C3H9Cl3N2Si (P21/c, No. 14) | r2SCAN+rVV10 | formation energy from the elements: -0.41 eV per atom
Au5BiSi2Sr (P4/mmm, No. 123) | r2SCAN | formation energy from the elements: -0.23 eV per atom
C12H18N6O (C2/c, No. 15) | r2SCAN+rVV10 | formation energy from the elements: -0.11 eV per atom
calcium indium sulfide (CaIn2S4) (Imma, No. 74) | r2SCAN | formation energy from the elements: -1.21 eV per atom
RbFeCl3·2H2O (Pcca, No. 54) | r2SCAN+U | formation energy from the elements: -1.36 eV per atom
B6LaRu2 (Immm, No. 71) | r2SCAN | formation energy from the elements: -0.46 eV per atom
MgInTe2 (R-3m) | r2SCAN+rVV10 | formation energy from the elements: -0.66 eV per atom
C3GeTi6 (P21/m, No. 11) | r2SCAN | formation energy from the elements: -0.77 eV per atom
Ba4GaPd4 (P42/n, No. 86) | r2SCAN | formation energy from the elements: -0.56 eV per atom
Ca2N5NpTa (Cmc21, No. 36) | r2SCAN | formation energy from the elements: -1.36 eV per atom
C7H5BrO2 (P21/c, No. 14) | r2SCAN+rVV10 | formation energy from the elements: -0.28 eV per atom
Co3IrTi4 (R-3m, No. 166) | r2SCAN | formation energy from the elements: -0.58 eV per atom